{"formula": "As1 H1 Li4", "sg": "I4_1/a, tetragonal", "xc": "PBE+D3(BJ)", "formation energy [eV/atom]": -0.56}
{"formula": "Cr3CuN", "sg": "Pm-3m", "xc": "PBEsol", "formation energy [eV/atom]": -0.16}
{"formula": "Au1 Sb3", "sg": "P4/mmm, tetragonal", "xc": "PET-OMat-S (machine-learned potential)", "formation energy [eV/atom]": 0.06}
{"formula": "ordered Ga0.5Al0.5As0.5Sb0.5", "sg": "R3m, rhombohedral", "xc": "PBEsol", "formation energy [eV/atom]": -0.23}
{"formula": "C2 Ge2 Si3 Ta1", "sg": "P3m1, trigonal", "xc": "LDA", "remark": "doubtful: it includes the strain energy of another functional's geometry", "formation energy [eV/atom]": 0.23}
{"formula": "Co1 Ru1", "sg": "Cmme, orthorhombic", "xc": "PBE", "formation energy [eV/atom]": 0.38}
{"formula": "ordered InP0.25As0.25Sb0.5", "sg": "Ama2, orthorhombic", "xc": "PBE", "remark": "doubtful: it includes the strain energy of another functional's geometry", "formation energy [eV/atom]": -0.15}
{"formula": "Sn5Ge4Pb", "sg": "R3m", "xc": "PBE", "formation energy [eV/atom]": 0.10}
{"formula": "Hf1 Nb1 O6 Sr2", "sg": "P4/mmm, tetragonal", "xc": "PBE", "formation energy [eV/atom]": -3.10}
{"formula": "S3 Sb1 W1", "sg": "P3m1, trigonal", "xc": "rSCAN", "remark": "doubtful: it includes the strain energy of another functional's geometry", "formation energy [eV/atom]": -0.07}
{"formula": "In2 N7 Sc5", "sg": "C2/m, monoclinic", "xc": "PET-OMat-S (machine-learned potential)", "formation energy [eV/atom]": -1.31}
{"formula": "Mo1 N2 Zr1", "sg": "P4/mmm, tetragonal", "xc": "RPBE", "remark": "doubtful: it includes the strain energy of another functional's geometry", "formation energy [eV/atom]": -0.91}